First-principles data

Compound	Space group	Case	Functional	Remark	Result
CoSi (cobalt monosilicide)	P2_13, No. 198	freestanding 2.41 nm thick membrane with (100) surface orientation, made, 44-atomic-layer slab, Co/Si termination on both sides, each cut 0.87 Å above the adjacent Co/Si layer	DFT-r2SCAN	magnetic here, unlike the bulk, perhaps spuriously	interplanar spacing after geometry optimisation (planes 1 and 2 from the top, negative owing to their interchange) -0.024 Å; relaxed interlayer spacing d_2,3 (layers numbered from the top) 0.607 Å; relaxed interlayer spacing d_3,4 (layers numbered from the top) 0.271 Å
gas-phase dissociative electron attachment e⁻ + InMe2(dmae) → InMe(dmae)⁻ + CH3	-	dmae: 2-dimethylaminoethoxo	PBE0-D3(BJ)//ωB97X-D3(BJ)	not checked against measurements	thermodynamic energy threshold E_thr at 0 K 1.42 eV
SiH adlayer on the Si-terminated NiSi2(111) surface	-	cell cross-section 1.15 nm^2	rev-vdW-DF2	-	work function at a coverage of 0.9 per nm² 4.72 eV; average Bader charge per adsorbate at a coverage of 0.9 nm⁻² 0.03 e; work function at a coverage of 5.2 per nm² 4.61 eV; average Bader charge per adsorbate at a coverage of 5.2 nm⁻² 0.06 e; work function at a coverage of 9.5 per nm² 4.32 eV; average Bader charge per adsorbate at a coverage of 9.5 nm⁻² 0.06 e
TiSi2	Fddd	C54 structure, axes b < a < c, in compression along [001], other stresses relaxed	RPBE	-	compressive true stress σ_true at 0.8% compressive strain 3.12 GPa; compressive true stress σ_true at 2% compressive strain 8.06 GPa; compressive true stress σ_true at 4% compressive strain 16.9 GPa; compressive true stress σ_true at 6% compressive strain 26.5 GPa; compressive true stress σ_true at 8% compressive strain 36.7 GPa; compressive true stress σ_true at 10% compressive strain 47.7 GPa
dissociation of an isolated TiOBr molecule into TiBr and O⁻ upon capture of a free electron	-	-	r2SCAN-D4//ωB97X-D3(BJ)	not checked against measurements	thermodynamic energy threshold E_thr at 0 K 5.59 eV
Si(111), with one Cl on each top Si atom, after adsorbing 6.9 Cl per nm²	-	removal of one surface atom as SiCl3(g), 1.15 nm² cell	r2SCAN+rVV10	not checked against measurements; a rebuilt layer, which a real surface needn't reach; an upper bound	lowest-energy removal cost among the sites examined, any ligands taken off the surface 1.71 eV
Si substituting for Mo at the coincidence interface of tetragonal MoSi2(110) with bcc Ta(110)	-	most stable site, one antisite atom per 1.06 nm², matched at 3:7 surface cells, rotated by 24.7°, Ta strained by 1.4% and -3.1%	DFT-r2SCAN	an idealized interface, with no sites tried inside the Ta	d_min(Si-Si) from the antisite atom 2.47 Å; nearest-neighbour Si-Ta distance of the antisite atom 2.66 Å; nearest-neighbour Si-Mo distance of the antisite atom 2.90 Å; Bader partial charge of the Si antisite defect atom -0.25 e; Voronoi polyhedron volume, Si antisite 14.4 Å3
p(2×2)-O/Ir(111) (0.25 ML, fcc hollow)	-	C atom (bonded to H, 2 C and Ru; one of 9 alike) of intact adsorbed RuCp2, surface coverage 0.98 nm⁻²	r2SCAN ΔSCF on r2SCAN+rVV10 geometries	not checked against measurements; partly dissociated, with a bond stretched by over 18%	initial-state part of the C 1s shift (relative to C bonded to H, 2 C and Ru in gaseous RuCp2, after adding the adsorbate-free surface's work function) 2.25 eV